Simulation summary

Experimentally, Ta2O5 (α, tetragonal) has a density of 8.53 g/cm³ (X-ray). When Ta2O5 (Pbam) is calculated with DFT-LDA, the lattice constant a is 5.638 Å, the lattice constant b is 11.71 Å, the lattice constant c is 3.533 Å, the density is 6.292 g/cm³, the mean distance to the nearest neighbour is 1.857 Å and the shortest distance from Ta to another atom is 1.816 Å. We ran WC on enargite-type copper thiophosphate (remark: doubtful: it includes the strain energy of another functional's geometry) and found that its formation energy is -0.32 eV per atom. We ran PET-OMat-S (machine-learned potential) on brannerite-type cadmium metavanadate (C2/m, No. 12) (+3% equibiaxial strain in (010), other strain components zero) and found that its energy relative to the unstrained cell is 7.328 meV/atom and its mean in-plane stress, positive in tension is 2.087 GPa. We ran MACE-MPA-0+D3(BJ) (machine-learned potential) on tetragonal Sn2CO2 (I-4m2, No. 119) (remark: doubtful: the cell is unstable against strain in DFT) and found that its shear modulus (Hill average) is 24.23 GPa, its Young's modulus (Hill average) is 66.37 GPa, its elastic constant C11 is 216.8 GPa, its elastic constant C12 is 74.67 GPa, its elastic constant C13 is 62.03 GPa and its elastic constant C33 is 70.58 GPa.